Computed values

bare wurtzite ZnO(10-10), surface O atom (bonded to 2 Zn, and to Si of the adsorbate; level with the adsorbate-free surface's top heavy atom) beside reacted Si2H6 (split into H4Si2 (on O and Zn) and 2 × H (on Zn)), coverage 0.75 per nm² | r²SCAN ΔSCF on r²SCAN+rVV10 geometries (remark: its lab check passed, but had no case like this; other products may be lower) | core-level O 1s binding energy (from the vacuum level of the adsorbate-free surface, calibrated to one measured line) 536.62 eV | core-level O 1s binding-energy shift (relative to the substrate's own line) 1.15 eV | initial-state part of the O 1s shift (relative to the substrate's own line) 0.67 eV | final-state (screening) part of the O 1s shift (relative to the substrate's own line) 0.48 eV
α-cristobalite SiO2(101) slab with single (Q3) silanols at a coverage of 4.9 nm⁻², O atom (in C7H9O3Ru; bonded to O and C; one of 2 alike) of the adsorbed product of the step O-Ru(EtCp)* + O3 → O-Ru(EtCpO3)* (earlier: Ru(EtCp)(dmpd) binds at O-H and loses dmpd as Hdmpd; dmpd = 2,4-dimethylpentadienyl), at a coverage of 0.61/nm² | HSE06 ΔSCF on r²SCAN+rVV10 geometries (remark: its lab check passed, but had no case like this; the product may have lower forms; less sure, as electrons probably drifted into a level that the hole pulls down) | core-level O 1s binding energy (from the vacuum level of the adsorbate-free surface, calibrated to one measured line) 539.25 eV | core-level O 1s binding-energy shift (relative to the substrate's own line) 1.30 eV
Si0.5Ge0.5(100), with OH on each dimer's Si and H on its Ge, on alternate sides of the row, surface O atom (bonded to Si, and to Hf of the adsorbate; level with the adsorbate-free surface's top heavy atom) beside reacted Hf(NMe2)4 (turned into C8H25HfN4 (with H from the slab, on O)), coverage 0.82 per nm² | PBEsol ΔSCF on r²SCAN+rVV10 geometries (remark: its lab check passed, but had no case like this; one random arrangement of the alloy; other products may be lower) | core-level O 1s binding energy (from the vacuum level of the adsorbate-free surface, calibrated to one measured line) 534.88 eV
fluorinated (111)-oriented bixbyite In2O3 surface with 3.4 μ-F per nm², surface O atom (bonded to H and 3 In; 0.8 Å below the adsorbate-free surface's top heavy atom) beside reacted HCOOH (split into CHO2 (on In) and H (on O)), at a coverage of 0.56/nm² | HSE06 ΔSCF on r²SCAN+rVV10 geometries (remark: its lab check passed, but had no case like this; other products may be lower) | core-level O 1s binding energy (from the vacuum level of the adsorbate-free surface, calibrated to one measured line) 537.98 eV | core-level O 1s binding-energy shift (relative to the substrate's own line) 2.61 eV
amorphous HfO2 surface at a coverage of 6.7 OH per nm², surface O atom (bonded to Hf, and to Hf of the adsorbate; level with the adsorbate-free surface's top heavy atom) beside the adsorbed product of the step O-Hf(C5H5)(NMe2)2* + H2O → O-Hf(C5H5)(NMe2)(OH)* + HNMe2 (earlier: HfCp(NMe2)3 binds at O-H and loses NMe2 as HNMe2), at a coverage of 0.84/nm² | HSE06 ΔSCF on r²SCAN+rVV10 geometries (remark: its lab check passed, but had no case like this; one small patch, and a learned potential made the glass; the product may have lower forms) | core-level O 1s binding energy (from the vacuum level of the adsorbate-free surface, calibrated to one measured line) 534.10 eV | core-level O 1s binding-energy shift (relative to the substrate's own line) -0.25 eV
amorphous Ta2O5 with 4.7 OH per nm², surface O atom (bonded to 2 Ta; 1.9 Å below the adsorbate-free surface's top heavy atom) beside the adsorbed product of the step O-H* + O-Ti(NMe2)3* → (O)2Ti(NMe2)2* + HNMe2 (earlier: Ti(NMe2)4 binds at O-H and loses NMe2 as HNMe2), coverage 0.79 per nm² | r²SCAN ΔSCF on r²SCAN+rVV10 geometries (remark: its lab check passed, but had no case like this; one small patch, and a learned potential made the glass; the surface is metastable, as it has a lower form; the product may have lower forms) | core-level O 1s binding energy (from the vacuum level of the adsorbate-free surface, calibrated to one measured line) 534.94 eV | core-level O 1s binding-energy shift (relative to the substrate's own line) -0.29 eV | initial-state part of the O 1s shift (relative to the substrate's own line) -0.33 eV | final-state (screening) part of the O 1s shift (relative to the substrate's own line) 0.04 eV
hydroxyl-terminated hexagonal La2O3(0001) with a surface OH density of 10.0 nm⁻², surface O atom (bonded to H and 2 La, and to Zr of the adsorbate; level with the adsorbate-free surface's top heavy atom) beside the adsorbed product of the step O-H* + O-Zr(NEtMe)3* → (O)2Zr(NEtMe)2* + HNEtMe (earlier: Zr(NEtMe)4 binds at O-H and loses NEtMe as HNEtMe), at a coverage of 0.83/nm² | HSE06 ΔSCF on r²SCAN+rVV10 geometries (remark: its lab check passed, but had no case like this; one of several forms of this termination; the surface is metastable, as it has a lower form; the product may have lower forms; a little less sure, as it converged slowly) | core-level O 1s binding energy (from the vacuum level of the adsorbate-free surface, calibrated to one measured line) 534.78 eV
amorphous Al2O3 surface at a coverage of 7.2 OH per nm², surface O atom (bonded to 3 Al; accepting an H bond from O; 2.9 Å below the adsorbate-free surface's top heavy atom) beside intact adsorbed octafluorocyclobutane, at a coverage of 0.90/nm² | PBEsol ΔSCF on r²SCAN+rVV10 geometries (remark: its lab check passed, but had no case like this; one small patch, and a learned potential made the glass; the surface is metastable, as it has a lower form; a bond of the surface opens) | core-level O 1s binding energy (from the vacuum level of the adsorbate-free surface, calibrated to one measured line) 535.91 eV | core-level O 1s binding-energy shift (relative to the substrate's own line) -0.13 eV
Si(100)-(2×1), with one OH and one H on each dimer, and every OH on the same side of the row, surface O atom (bonded to H, and to Ti of the adsorbate; accepting an H bond from O; 0.8 Å above the adsorbate-free surface's top heavy atom) beside reacted Ti(OMe)4 (turned into C4H13O5Ti (with OH from the slab, on Si)), coverage 0.85 per nm² | PBEsol ΔSCF on r²SCAN+rVV10 geometries (remark: its lab check passed, but had no case like this; the surface is metastable, as it has a lower form; other products may be lower) | core-level O 1s binding energy (from the vacuum level of the adsorbate-free surface, calibrated to one measured line) 535.67 eV
pristine (101) facet of anatase TiO2, surface O atom (bonded to 2 Ti, and to Mo of the adsorbate; 0.1 Å above the adsorbate-free surface's top heavy atom) beside intact adsorbed MoOCl4, at a coverage of 0.86/nm² | HSE06 ΔSCF on r²SCAN+rVV10 geometries (remark: its lab check passed, but had no case like this; partly dissociated, with a bond stretched by over 18%; at best metastable, as a reacted form is lower) | core-level O 1s binding energy (from the vacuum level of the adsorbate-free surface, calibrated to one measured line) 536.54 eV | core-level O 1s binding-energy shift (relative to the substrate's own line) 0.90 eV
Ru(0001), with a full layer of H in fcc hollows, O atom (in C8H21HfO4; bonded to H, C and Hf) of reacted Hf(OEt)4 (turned into C8H21HfO4 (with H from the slab, on Ru)), coverage 0.63 per nm² | r²SCAN ΔSCF on r²SCAN+rVV10 geometries (remark: its lab check passed, but had no case like this; other products may be lower) | core-level O 1s binding energy (from the Fermi level, calibrated to one measured line) 533.22 eV
junction of amorphous HfO2 and amorphous SiO2 between TiN(001) slabs with its oxygen content raised by 1.7 atoms per square nanometer, O atom (bonded to 2 Si at 1.61 to 1.65 Å with an angle of 144°; 2.7 Å from the defect's centre; 4.7 Å into the amorphous SiO2 from the electrode's outer plane) at N on O's site (2.1 Å into the amorphous SiO2 from the electrode's outer plane) in a stack | LAK ΔSCF on r²SCAN geometries (remark: atoms' shifts narrowly missed their lab check; one small model of the interface; the stack has a lower, rebuilt form; the oxide's binding energies are probably too high) | core-level O 1s binding energy (from the Fermi level, calibrated to one measured line) 532.22 eV
hydroxylated monoclinic ZrO2(-111) surface (4.5 bridging OH/nm²), surface O atom (bonded to 3 Zr, and to Ti of the adsorbate; 0.8 Å below the adsorbate-free surface's top heavy atom) beside the adsorbed product of the step O-H* + TiCl4 → O-TiCl3* + HCl, at a coverage of 0.75/nm² | r²SCAN ΔSCF on r²SCAN+rVV10 geometries (remark: its lab check passed, but had no case like this; the product may have lower forms) | core-level O 1s binding energy (from the vacuum level of the adsorbate-free surface, calibrated to one measured line) 534.87 eV | core-level O 1s binding-energy shift (relative to the substrate's own line) 0.21 eV | initial-state part of the O 1s shift (relative to the substrate's own line) 0.33 eV | final-state (screening) part of the O 1s shift (relative to the substrate's own line) -0.12 eV
(111) face of TiN with NH filling all positions of the missing next nitrogen layer, O atom (in CH3O3S, which has no bond to the surface; bonded to S; accepting an H bond from N; one of 3 alike) of reacted MeSO3H (split into CH3O3S (with no bond to the surface) and H (on N)), at a coverage of 1.08/nm² | RPBE ΔSCF on r²SCAN+rVV10 geometries (remark: its lab check passed, but had no case like this; an idealized termination; other products may be lower; the hole is probably overscreened in this small cell) | core-level O 1s binding energy (from the Fermi level, calibrated to one measured line) 531.39 eV
amorphous InGaZnO4 with 6.9 OH per nm², surface O atom (bonded to Ga and 2 Zn; 2.8 Å below the adsorbate-free surface's top heavy atom) beside intact adsorbed (3-dimethylaminopropyl)dimethylindium, coverage 0.86 per nm² | PBEsol ΔSCF on r²SCAN+rVV10 geometries (remark: its lab check passed, but had no case like this; one small patch, and a learned potential made the glass; the surface is metastable, as it has a lower form; partly dissociated, with a bond stretched by over 18%; a bond of the surface opens) | core-level O 1s binding energy (from the vacuum level of the adsorbate-free surface, calibrated to one measured line) 534.97 eV | core-level O 1s binding-energy shift (relative to the substrate's own line) 0.32 eV
GaAs(110), with one OH on each top Ga and one H on each top As, surface O atom (bonded to H and Ga, and to In of the adsorbate; level with the adsorbate-free surface's top heavy atom) beside the adsorbed product of the step O-H* + InMe3 → O-InMe2* + CH4, coverage 0.74 per nm² | r²SCAN ΔSCF on r²SCAN+rVV10 geometries (remark: its lab check passed, but had no case like this; the surface is metastable, as it has a lower form; the product may have lower forms) | core-level O 1s binding energy (from the vacuum level of the adsorbate-free surface, calibrated to one measured line) 536.57 eV
bare Pt(111), O atom (in C5O5W; bonded to C; O-C 1.16 Å; one of 4 alike) of the adsorbed product of the step W(CO)6 → W(CO)5* + CO*, coverage 0.94 per nm² | r²SCAN ΔSCF on r²SCAN+rVV10 geometries (remark: its lab check passed, but had no case like this; the program warned about the relaxation's electronic state; the product may have lower forms) | core-level O 1s binding energy (from the Fermi level, calibrated to one measured line) 530.94 eV
Ir(111), with a quarter layer of O in fcc hollows (2×2), surface O atom (bonded to Ir, and to C of the adsorbate; 0.7 Å above the adsorbate-free surface's top heavy atom) beside reacted Co(CO)3(NO) (split into C2CoNO3 (on Ir) and CO (on Ir and O)), coverage 0.98 per nm² | PBEsol ΔSCF on r²SCAN+rVV10 geometries (remark: its lab check passed, but had no case like this; other products may be lower) | core-level O 1s binding energy (from the Fermi level, calibrated to one measured line) 530.87 eV
unterminated 4H-SiC(11-20) surface, O atom (bonded to C, and to Si of the surface) of intact adsorbed acetylacetone (enol), at a coverage of 0.93/nm² | r²SCAN ΔSCF on r²SCAN+rVV10 geometries (remark: at best metastable, as a reacted form is lower) | core-level O 1s binding energy (from the vacuum level of the adsorbate-free surface, calibrated to one measured line) 536.50 eV